{"compound": "sapphire (aluminum oxide)", "system": "germanium-for-aluminum substitution next to a carbon-for-aluminum substitution (GeAl–CAl), most favourable atomic arrangement for each defect charge", "method": "HSE06", "remark": "the supercell may bias an open shell's anisotropy; a charge isn't stable at this strain; not checked against measurements", "transition level above the valence band top at +2% biaxial strain in the (001) plane (+1/0) [eV]": 4.408}